DFT results

Calculations on SrIn (R-3m, rhombohedral) (optimized from the CuPt prototype) with MS1 yield a ΔEf of -0.22 eV per atom. With HSE06 hybrid DFT, we obtain for Ru6Co4CuNi (P3m1, trigonal) (remark: doubtful: it includes the strain energy of another functional's geometry) a ΔEf of 0.04 eV per atom. With MS-PBEl, we obtain for Cr7Ge (Pm-3) a ΔEf of 0.16 eV per atom. With r2SCAN+rVV10, we obtain for ZrMo3Se8 (R-3m, rhombohedral) a ΔEf of -0.70 eV per atom.